Simulation summary

Formula  Space group  Case  Theory  Remark  Result
hexagonal BiC2Sc4Zn (11-20)  P-6m2  slab thickness = 6.7 Å  r2SCAN  -  N(E) within ~0.2 eV of E_F 0.331 states/eV per atom
InNiO3  Pnma  (001) surface, 5.1 Å film  LDA  -  largest on-site spin moment 0.668 Bohr magnetons
Hf2ZrNbS8  P3m1  N substituting for S (site 1 of 8), 1 in 24  r2SCAN  doubtful: it includes the strain energy of another functional's geometry  substitution energy E_sub 1.69 eV
hexagonal PtSn  -  -  vdW-DF2  -  N(E) within ~0.4 eV of E_F 0.379 states/eV per atom
tetragonal Br5Cs2Ni (100)  I4mm  slab thickness = 15.0 Å  HISS  -  magnetic moment per atom 0.12 μB/atom
HP2-silicon(IV) sulfide  P21/c  Bi replacing Si (Bi_Si) (site 1 of 3), on 1 of 12 sublattice sites  HSE06  doubtful: a missing or small moment may come from starting with too little spin, or none  calculated largest gap near E_F 2.277 eV; calculated energy gap between occupied and unoccupied states 0.000 eV; net spin magnetization integrated over the cell 0.000 Bohr magnetons; largest on-site spin moment 0.000 Bohr magnetons
orthorhombic BiGa3Pt4Sr2  C222  neutral Sr vacancy (V_Sr), 30-atom host supercell  r2SCAN  -  N(E) within ~0.4 eV of E_F 0.435 states/eV per atom
monoclinic Al3GaGe2W3  C2  neutral Al vacancy (V_Al) (next to 3 Ga, 2 Ge and 5 W), supercell size: 27 atoms, reference: pure elements  r2SCAN+D3(BJ)+SOC  doubtful: it includes the strain energy of another functional's geometry  defect formation energy 3.07 eV
monoclinic BaCoO5Ta  C2/c  -  r2SCAN+rVV10  -  calculated energy gap between occupied and unoccupied states 0.293 eV
tetragonal GaZnZr4  I422  neutral Zn self-interstitial (Zn_i), supercell size: 24 atoms, reference: pure elements  PBEsol  -  defect formation energy 2.00 eV
monoclinic Nb4Se10W  Cm  neutral Se vacancy (V_Se) (site 3 of 10), 45-atom host supercell  r2SCAN+rVV10  -  average outward displacement of the defect's nearest neighbors 0.037 Å; maximum host-atom displacement 0.141 Å
monoclinic Si8Ta2TiZr  C2  Nb replacing Ta (Nb_Ta), on 1 of 6 sublattice sites  SG4  -  N(E) within ~0.4 eV of E_F 0.423 states/eV per atom